Calculated properties

According to transition-state theory on r²SCAN+rVV10, RuO4 adsorbed on (101) face of α-cristobalite (SiO2) bearing 4.9 single silanol groups per square nanometer (1.63 nm² supercell, gas pressure 10 Pa) (remark: not checked against measurements) has a base-10 logarithm of the equilibrium fractional coverage of the intact adsorbate at 250 °C, without reactions of -7.6.

According to transition-state theory on r²SCAN+rVV10, SiH2I2 adsorbed on a full inhibitor layer of (dimethylamino)trimethylsilane (bound by SiMe3(NMe2) → SiC5H14N* + ½ H2; 2.0 per nm²) on W (110), bare (1.48 nm² supercell, gas pressure 10 Pa) (remark: not checked against measurements; with estimated vibrations) has a base-10 logarithm of the equilibrium fractional coverage of the intact adsorbate at 400 °C, without reactions of -10.7.

According to transition-state theory on optB88-vdW//r²SCAN+rVV10, butylsilane adsorbed on amorphous Si3N4, surface groups: 4.3 NH2/nm² + 4.3 NH/nm² (1.16 nm² supercell, gas pressure 10 Pa) (remark: not checked against measurements; one patch of a glass that a learned potential made; the slab has a lower form) has a base-10 logarithm of the equilibrium fractional coverage of the intact adsorbate at 250 °C, without reactions of -6.3.

At the transition-state theory on rev-vdW-DF2//r²SCAN+rVV10 level, bis(cyclopentadienyl)ruthenium adsorbed on a full inhibitor layer of ethanol (bound by EtOH → C2H5O* + ½ H2; 5.7 per nm²), less one molecule per cell, on Ru (0001), bare (1.57 nm² supercell, gas pressure 10 Pa) (remark: not checked against measurements; with estimated vibrations) shows a base-10 logarithm of the equilibrium fractional coverage of the intact adsorbate at 250 °C, without reactions of -8.0.

According to transition-state theory on HSE06-D3(BJ)//r²SCAN+rVV10, SnCl4 adsorbed on OH-terminated amorphous Al2O3 (7.2 OH nm⁻²) (1.11 nm² supercell, gas pressure 10 Pa) (remark: not checked against measurements; one patch of a glass that a learned potential made; the slab has a lower form) has a base-10 logarithm of the equilibrium fractional coverage of the intact adsorbate at 250 °C, without reactions of 0.0.

According to transition-state theory on rev-vdW-DF2//r²SCAN+rVV10, MoCl5 adsorbed on a full inhibitor layer of hexanethiol (bound by HexSH → C6H13* + S* + ½ H2; 2.6 per nm²) on Mo (110), bare (1.54 nm² supercell, gas pressure 10 Pa) (remark: not checked against measurements; the adsorbed precursor is ionized, so this holds only at about one per cell; with estimated vibrations) has a base-10 logarithm of the equilibrium fractional coverage of the intact adsorbate at 400 °C, without reactions of -2.0.